* triclinic PtTeSe₂S₂ in P1: PET-OMat-S (machine-learned potential) (remark: doubtful: it includes the strain energy of another functional's geometry) alloy formation enthalpy from the C2/m parent compounds PtTeSe₄ and PtTeS₄ 8.138 meV per atom